Simulation summary

bare tetragonal SrTiO3(001), SrO-ended, ordered monolayer of the sulfonic acid C8H18O3S (R-SO3H → RSO3* + H*, R = octyl, H* on a surface anion) | r2SCAN+rVV10 on rev-vdW-DF2 geometries (remark: this kind of calculation missed its lab check) | packing density with the lowest energy per molecule (out of 2.2, 3.3 and 4.95) 2.20 molecules/nm²
clean NiAl(110) surface, ordered monolayer of the thiol C18H38S (R-SH → RS* + ½ H2, R = octadecyl) | rev-vdW-DF2 (remark: this kind of calculation missed its lab check) | packing density with the lowest energy per molecule (out of 3.46 and 4.33) 3.46 molecules/nm²
clean rutile TiO₂ (110) surface, ordered monolayer of the carboxylic acid C3H6O2 (R-COOH → RCOO* + H*, R = ethyl, H* on a surface anion) | r2SCAN+rVV10 on rev-vdW-DF2 geometries (remark: this kind of calculation missed its lab check; sensitive to the slab's thickness; at one density or more, not every molecule is bonded to the surface; at one density or more, protons moved, so the layer isn't quite the equation's product) | packing density with the lowest energy per molecule (out of 2.61, 3.49 and 5.23) 2.61 molecules/nm²
clean Ag(111) single-crystal surface, ordered monolayer of the alkyne C12H5F17 (R-C≡CH → RCC* + ½ H2, R = 1H,1H,2H,2H-perfluorodecyl) | BEEF-vdW on rev-vdW-DF2 geometries (remark: this kind of calculation missed its lab check) | packing density with the lowest energy per molecule (out of 2.32, 2.78 and 3.47) 3.47 molecules/nm²
clean Rh(111) single-crystal surface, ordered monolayer of C6H6O (R-OH → RO* + ½ H2, R = phenyl) | rev-vdW-DF2 (remark: this kind of calculation missed its lab check; at one density or more, a ring has leant over, and binds through its carbons) | packing density with the lowest energy per molecule (out of 3.22, 4.02 and 4.6) 4.02 molecules/nm²
clean Ir(111) single-crystal surface, ordered monolayer of the phosphonic acid C11H23O3P (R-PO(OH)2 → RPO3H* + ½ H2, R = undec-10-enyl) | optB88-vdW on rev-vdW-DF2 geometries (remark: this kind of calculation missed its lab check) | packing density with the lowest energy per molecule (out of 3.93, 4.49 and 5.24) 3.93 molecules/nm²
clean AlN(10-10) surface, ordered monolayer of the phosphonic acid C11H23O3P (R-PO(OH)2 → RPO3H* + H*, R = undec-10-enyl, H* on a surface anion) | optB88-vdW on rev-vdW-DF2 geometries (remark: this kind of calculation missed its lab check; at one density or more, protons moved, so the layer isn't quite the equation's product; at one density or more, the molecules pull a cation off the surface, and may etch it) | packing density with the lowest energy per molecule (out of 2.59, 3.24 and 4.32) 3.24 molecules/nm²
clean Ta(110) single-crystal surface, ordered monolayer of the phosphonic acid C6H7O3P (R-PO(OH)2 → RPO3H* + ½ H2, R = phenyl) | BEEF-vdW on rev-vdW-DF2 geometries (remark: this kind of calculation missed its lab check; at one density or more, a proton has passed between the heads, so the equation gives their average form; at one density or more, a ring has leant over, and binds through its carbons) | packing density with the lowest energy per molecule (out of 3.72, 4.35 and 5.21) 3.72 molecules/nm²
bare rutile SnO2(110), ordered monolayer of the amine C12H27N (R-NH2 → RNH2*, R = dodecyl) | optB88-vdW on rev-vdW-DF2 geometries (remark: this kind of calculation missed its lab check; sensitive to the slab's thickness; at one density or more, not every molecule is bonded to the surface) | packing density with the lowest energy per molecule (out of 2.33, 3.11 and 4.66) 2.33 molecules/nm²
bare Pt(111), ordered monolayer of the phosphonic acid C18H39O3P (R-PO(OH)2 → RPO3* + H2, R = octadecyl) | BEEF-vdW on rev-vdW-DF2 geometries (remark: this kind of calculation missed its lab check) | packing density with the lowest energy per molecule (out of 3.75, 4.28 and 5) 3.75 molecules/nm²
bare rutile GeO2(110), ordered monolayer of the carboxylic acid C5H10O2 (R-COOH → RCOO* + H*, R = butyl, H* on a surface anion) | optB88-vdW on rev-vdW-DF2 geometries (remark: this kind of calculation missed its lab check; sensitive to the slab's thickness; at one density or more, protons moved, so the layer isn't quite the equation's product) | packing density with the lowest energy per molecule (out of 2.8, 3.74 and 4.2) 2.80 molecules/nm²
bare WC(0001), ending in W, ordered monolayer of the phosphonic acid C18H39O3P (R-PO(OH)2 → RPO3H* + ½ H2, R = octadecyl) | rev-vdW-DF2 (remark: this kind of calculation missed its lab check) | packing density with the lowest energy per molecule (out of 3.42, 3.9 and 4.55) 4.55 molecules/nm²
bare θ-TaN(0001), ending in Ta, ordered monolayer of the phosphonic acid C10H6F17O3P (R-PO(OH)2 → RPO3H* + ½ H2, R = 1H,1H,2H,2H-perfluorodecyl) | BEEF-vdW on rev-vdW-DF2 geometries (remark: this kind of calculation missed its lab check; at one density or more, a head's P has sunk onto the metal, so it's no plain phosphonate; at one density or more, a packing that reacted further is lower, so the layer may not last; at one density or more, a proton has passed between the heads, so the equation gives their average form) | packing density with the lowest energy per molecule (out of 2.69, 3.36 and 3.84) 3.84 molecules/nm²
clean GaN(10-10) surface, ordered monolayer of the sulfonic acid C12H26O3S (R-SO3H → RSO3* + H*, R = dodecyl, H* on a surface anion) | rev-vdW-DF2 (remark: this kind of calculation missed its lab check) | packing density with the lowest energy per molecule (out of 2.43, 3.04 and 4.06) 3.04 molecules/nm²